Q: What does PET-OMAD-S (machine-learned potential) give for Mg2Sc2Pd3Pt9 in Fmm2?
A: The bulk elastic modulus is 198 GPa.

Q: What does MACE-MPA-0 (machine-learned potential) give for Ga4BP4Sb in R3m?
A: The atomic volume is 20 Å^3/atom.

Q: What does PBEsol give for AgAuGa2S8 in P-1?
A: The atomic volume is 18 Å^3/atom.

Q: What does r2SCAN+rVV10 give for SnGeTe3 in P-31m ((0001)-plane biaxial strain: -2%)?
A: The lattice parameter a is 7.022 Å, the cell parameter along the c axis is 7.310 Å, the crystal density is 6.109 g/cc, the mean nearest-neighbor separation is 2.644 Å, the smallest first-neighbour distance of tin is 3.064 Å and the longest Sn bond length in the first coordination shell is 3.064 Å.

Task: estimate the LDA result for C12H14N4O6Zn in P-1 (remark: doubtful).
Answer: directionally averaged hole effective mass (harmonic mean) 2.836 m_e

Task: estimate the HSE06 result for Na2MgHgF6 in R3 (R3 order with 46% unlike pairs).
Answer: calculated band gap Eg 4.4 eV

Q: What does HSE06 give for Mo2GaC in C2/m (remark: doubtful: differences from other cells or methods may come from unequal k-meshes, smearings or other settings)?
A: The near-Fermi-level density of states (DOS, window half-width ≈ 0.2 eV) is 0.344 states/eV per atom.

Task: estimate the vdW-DF3-opt1 result for Sc6Bi4SeS in C2.
Answer: near-Fermi-level density of states (DOS, window half-width ≈ 0.4 eV) 0.486 states/eV per atom